With r2SCAN meta-GGA, we obtain for La2PdScO6 (C2/m, #12) a largest on-site spin moment (sphere-integrated) of 0.53 μ_B.
Calculations on CoCl2·2H2O (C2/m) with r²SCAN+U+rVV10 yield a largest on-site spin moment (sphere-integrated) of 2.58 μ_B. Experimentally, CoCl2·2H2O (C2/m) has an ordered moment of 3.3 μB (for Co).
With r2SCAN meta-GGA, we obtain for Mn8Co2C (Pmmm) a largest on-site spin moment (sphere-integrated) of 3.58 μ_B and an energy change from the most favourable altermagnetic order to the most favourable competing order of -132 meV per magnetic atom.
Calculations on MgV2Ir3 (P4/mmm, #123) with r2SCAN meta-GGA yield a largest on-site spin moment (sphere-integrated) of 0.81 μ_B.
Calculations on Y2CuO4 (Cmce, #64) with r2SCAN meta-GGA yield a largest on-site spin moment (sphere-integrated) of 0.50 μ_B, an average spin splitting in the highest 1 eV of occupied states of 0.008 eV, an average spin splitting in the lowest 1 eV of unoccupied states of 0.002 eV and an energy change from the most favourable altermagnetic order to the most favourable competing order of 0.0 meV per magnetic atom.
Calculations on Ti4MnPd3 (P4/mmm, #123) with r2SCAN meta-GGA yield a largest on-site spin moment (sphere-integrated) of 0.86 μ_B.
Calculations on Ta2VPt (Ama2) with r2SCAN meta-GGA yield a largest on-site spin moment (sphere-integrated) of 0.96 μ_B, an average spin splitting in the highest 1 eV of occupied states of 0.127 eV, an average spin splitting in the lowest 1 eV of unoccupied states of 0.12 eV, a maximal spin polarization P of the charge current of 26 % and an energy change from the most favourable altermagnetic order to the most favourable competing order of 2.6 meV per magnetic atom.
With r2SCAN meta-GGA, we obtain for Ag3O2(CO3)2 (P21/c, #14) a largest on-site spin moment (sphere-integrated) of 0.17 μ_B and an energy change from the most favourable altermagnetic order to the most favourable competing order of -3.9 meV per magnetic atom.